{"formula": "carbon interstitial (C_i) in the vicinity of the SiO2–4H-SiC(11-20) interface", "case": "0.8 Å into the amorphous SiO2 from interface 1, bonded to 1 C + 1 O at charge +2, bonded to 1 C + 1 O + 1 Si at charge 0", "xc": "hybrid DFT (HSE06)", "remark": "one site in one model; a metastable level; this method missed its lab check", "vertical transition level for charge +2 to +1 above the VBM of 4H-SiC [eV]": 2.91, "E_relax after vertical transition (+2 → +1) [eV]": 0.93, "vertical transition level for charge +1 to +2 above the VBM of 4H-SiC [eV]": 0.07, "E_relax after vertical transition (+1 → +2) [eV]": 1.91, "ΔQ (+2/+1) [amu^½ Å]": 2.0}
{"formula": "an O vacancy near the interface of Al2O3 on Ge(001)", "case": "3.4 Å into the amorphous Al2O3 from interface 2, the lower (001) face of Ge against Al2O3, at a site bonded to 3 Al", "xc": "HISS", "remark": "one site in one model; one charge is only metastable; a nearby site is lower; a lower state of another sort isn't counted; includes a wider rearrangement of the stack; not converged with the cell's size; the same calculation in HSE06 missed its lab check", "+1/0 trap level above the germanium valence band edge [eV]": 1.03}
{"formula": "CHCHCHC(C)CH on Ni-terminated δ-Ni2Si(100), axes b < a < c", "xc": "rev-vdW-DF2", "shortest interfacial C–Si bond, adsorbate C to surface Si [Å]": 1.86, "shortest interfacial C–Ni bond, adsorbate C to surface Ni [Å]": 1.96, "longest intra-adsorbate C-C bond length [Å]": 1.46}
{"formula": "reaction H2O + Si(OH)3(OGa(OH)2(H2O)) → Si(OH)4 + Ga(OH)3(H2O) in aqueous solution", "case": "in pure water, 1 M undissociated molecules, continuum solvation only", "xc": "PBE0-D3(BJ)/SMD//B3LYP-D4", "remark": "checked against only a few measurements", "Gibbs free energy of reaction at 25 °C [kJ/mol]": 12.4}
{"formula": "Ca-Ti co-doped wurtzite GaN with 16.7% Ca and 16.7% Ti on the cation sites", "case": "film orientation (0001), 0% biaxial strain, Ga32Ca8Ti8N48 simulation cell, one quasi-random structure", "xc": "DFT (r2SCAN)", "remark": "not checked against measurements", "unit-cell dimension a [Å]": 3.307, "cell parameter c [Å]": 5.259}
{"formula": "a-SiO2 with a surface OH coverage of 4.1 per nm²", "case": "reaction EtOH → OEt* + H* (by O-H scission, opening one of the surface's Si-O bonds; EtOH = ethanol), in-plane cell area 1.45 nm²", "xc": "r²SCAN+rVV10", "remark": "one patch of a glass that a learned potential made; the slab has a lower form", "Bader atomic charge of the Si atom taking part in the reaction, at the transition state [e]": 3.35, "Bader atomic charge of the H atom taking part in the reaction, at the transition state [e]": 0.66}
{"formula": "bare germanium (001) wafer surface, 2×1 reconstructed", "case": "reaction Si3H8(g) → Si2H5* + SiH3* (dissociative adsorption; the two halves go to facing atoms of two dimer rows) at whichever two nearby dimer atoms give the lowest path (bare Ge and bare Ge), in-plane supercell area 2.56 nm²", "xc": "transition-state theory on rev-vdW-DF2//r²SCAN+rVV10", "remark": "r2SCAN+rVV10 missed its lab check on barriers", "log10 of the gas-surface reaction rate in s⁻¹ per free site at a reactant gas pressure of 1 Torr and 300 °C": -0.7, "log10 of the gas-surface reaction rate in s⁻¹ per free site at a reactant gas pressure of 1 Torr and 400 °C": -0.6, "log10 of the gas-surface reaction rate in s⁻¹ per free site at a reactant gas pressure of 1 Torr and 500 °C": -0.4, "log10 k (s⁻¹) for barrier crossing from the adsorbed state, 300 °C": 6.3, "log10 k (s⁻¹) for barrier crossing from the adsorbed state, 400 °C": 7.1, "log10 k (s⁻¹) for barrier crossing from the adsorbed state, 500 °C": 7.8}
{"formula": "aminated monoclinic HfO2(001) slab with 3.8 NH2 and 3.8 OH per nm², both in bridge sites", "case": "surface Hf atom (bonded to 6 O, and to O of the adsorbate; 1.6 Å below the adsorbate-free surface's top heavy atom) beside intact adsorbed acetic acid, surface coverage 0.95 nm⁻²", "xc": "HSE06 ΔSCF on r²SCAN+rVV10 geometries", "remark": "its lab check passed, but had no case like this; the surface is metastable, as it has a lower form; its calibration, in a metal, may not carry over; at best metastable, as a reacted form is lower; a bond of the surface opens; less sure for a transition metal in a compound", "Hf 4f7/2 binding energy (referenced to the vacuum level of the adsorbate-free surface, calibrated to one measured line) [eV]": 20.95}
{"formula": "bis(1-dimethylamino-2-methyl-2-propoxo)tin adsorbed on hydroxylated α-Al2O3(0001), with 15.3 bridging OH per nm²", "case": "molecular adsorption, coverage 0.73 nm⁻²", "xc": "RPBE-D3//r²SCAN+rVV10", "remark": "not checked against measurements; partly dissociated, with a bond stretched by over 18%", "energy of adsorption, negative when adsorption is favorable [eV]": -1.48}
{"formula": "gaseous InCl(OiPr)2", "xc": "PBE0-D3(BJ)", "central-atom-to-ligand In-Cl distance [Å]": 2.318, "central-atom-to-ligand In-O distance [Å]": 1.976, "IAO atomic charge at the In center [e]": 1.20, "q_Bader(In), central atom [e]": 1.75}
{"formula": "hydrogen-passivated Si0.5Ge0.5(100)-2×1 surface (one H on each dimer atom)", "case": "C atom (in C9H24HfN3; bonded to 2 H, N and C; one of 3 alike) of the adsorbed product of the step Si-H* + Hf(NEtMe)4 → Si-Hf(NEtMe)3* + HNEtMe, surface coverage 0.82 nm⁻²", "xc": "PBEsol ΔSCF on r²SCAN+rVV10 geometries", "remark": "its lab check passed, but had no case like this; one random arrangement of the alloy; the product may have lower forms", "C 1s binding energy (referenced to the vacuum level of the adsorbate-free surface, calibrated to one measured line) [eV]": 290.83}
{"formula": "process e⁻ + Mn(CO)3 → Mn(CO)2⁻ + CO (DEA, gas phase)", "xc": "ωB97M-V//ωB97X-D3(BJ)", "remark": "not checked against measurements; a ground state's spin is unsure; spin-contaminated", "reaction threshold energy from thermochemistry at 0 K [eV]": 0.19}
{"formula": "reaction Ru(chd)(CO)3* + O* → Ru(CO)3* + cyclo[CH(O)CH2CH2CHCHCH]* on Ru(10-15)", "case": "chd: 1,3-cyclohexadiene", "xc": "r²SCAN+rVV10//rev-vdW-DF2", "remark": "this method puts whole depositions too far uphill", "reaction energy with each species adsorbed separately [eV]": -0.37}
{"formula": "gas-phase reaction Al(CH3CH(CH3)O)Cl2 → Al(CH3)Cl2 + CH3CHO", "xc": "optB88-vdW//PBE0-D3(BJ)", "remark": "not checked against measurements", "enthalpy of reaction at 298 K [kJ/mol]": 148.9}
{"formula": "IrCl(CO)3(ads) on IrSi(011) (b < a < c setting) with outermost Si layer", "xc": "optB88-vdW//rev-vdW-DF2", "remark": "the same calculation in rev-vdW-DF2 missed its lab check on binding energies; some starts fell apart, so it may be short-lived", "harmonic-oscillator adsorption free energy at 10 Pa, 200 °C [eV]": -1.47, "harmonic-oscillator adsorption free energy at 10 Pa, 300 °C [eV]": -1.18, "harmonic-oscillator adsorption free energy at 10 Pa, 400 °C [eV]": -0.90}
{"formula": "wurtzite GaN with Mg on 6.25% of the cation sites and compensating vacancies on 2.08% of the N sites", "case": "stress-free, one quasi-random Ga45Mg3N47 cell", "xc": "r²SCAN+rVV10", "effective CN of Ga": 3.9, "average bond distance of Ga to its bonded neighbors [Å]": 1.941, "effective CN of Mg": 3.6, "average bond distance of Mg to its bonded neighbors [Å]": 2.019, "effective CN of N": 4.0, "average bond distance of N to its bonded neighbors [Å]": 1.945}